Calculated properties

orthorhombic Si3GeO8 (Pmm2); PBE; density: 4.660 g/cm³; mean distance to the nearest neighbour: 1.788 Å; lattice constant a: 6.079 Å; lattice constant b: 6.082 Å; lattice constant c: 5.492 Å; mean distance from the Ge site to its 6 nearest neighbours: 1.878 Å
monoclinic Ge4OS3 (Pm), uniaxially strained by -2.4% along [010], zero transverse strain; HSE06@PBE (remark: doubtful: differences from other cells or methods may come from unequal k-meshes, smearings or other settings); computed smallest direct gap: 1.819 eV